Calculated properties

Mo<sub>4</sub>S<sub>3</sub>Te<sub>2</sub>Se<sub>3</sub> [Pm] | LDA | computed band gap: 0.64 eV
CaLiN [Pnma] | HSE03 | computed largest spacing between adjacent energy levels near the Fermi level: 2.175 eV | computed gap between the highest occupied and lowest unoccupied levels: 2.175 eV